First-principles data

Task: estimate the DFT (LDA) result for InScK2O4 (P-6m2, hexagonal) (2 + 2 superlattice).
Answer: effective mass of electrons 0.48 m₀

Q: What does WC give for ScGaInAlN4 (Pm) (1 + 1 superlattice)?
A: The median energy of optical excitations is 6.020 eV.

Q: What does DFT-PBEsol give for Ni2W (Cmcm, orthorhombic)?
A: The E_f is -0.1 eV atom⁻¹.

Task: estimate the TM result for AlNi2ZrY (Imm2, orthorhombic).
Answer: electronic density of states near the Fermi level (within about 0.4 eV) 0.918 states/eV per atom

Task: estimate the HISS result for Pt2Pd2Ni2AlGa (Pmmm) (2 + 2 superlattice) (remark: doubtful: the k-mesh, or the interpolation on it, may be too coarse).
Answer: electronic density of states near the Fermi level (within about 0.4 eV) 0.186 states/eV per atom and spin polarisation near the Fermi level -7.41 %

Task: estimate the PBEsol+DMFT result for Mo3W3Ge2 (R32) (1 + 1 superlattice).
Answer: max. long-lived d moment (PM state) 0.000 Bohr magnetons, largest instantaneous d-shell moment m_inst 1.728 Bohr magnetons and quasiparticle mass enhancement factor m*/mb 1.051

Q: What does DFT (r2SCAN) give for Al2Cu4NbTi (P4/mmm, tetragonal) (2 + 2 superlattice)?
A: The average volume per atom is 14 Å³ per atom.

Q: What does rev-vdW-DF2 give for Ge4SeSTe2 (Pm, monoclinic) (2 + 2 superlattice) (remark: doubtful: the gap is so narrow that the bands may be crossed or inverted)?
A: The calculated bandgap is 0.1 eV.

Task: estimate the DFT (LDA) result for CdTi2C (R-3m).
Answer: reflectivity at 589 nm 48.16 %, index of refraction at 589 nm 2.799, k at 589 nm 2.676, index of refraction at 193 nm 1.043 and k at 193 nm 2.147

Q: What does hybrid DFT (HSE06) give for Ti2CdZnO6 (R3, rhombohedral) (1 + 1 superlattice)?
A: The average volume per atom is 11 Å³ per atom.

Task: estimate the hybrid DFT (HSE06) result for AgAsSe (Pnma, orthorhombic).
Answer: calculated bandgap 0.0 eV

Q: What does PET-MAD-S 1.6 (machine-learned potential) give for Al10IrCu (Pmmm, orthorhombic) (1 + 1 superlattice)?
A: The average volume per atom is 15 Å³ per atom.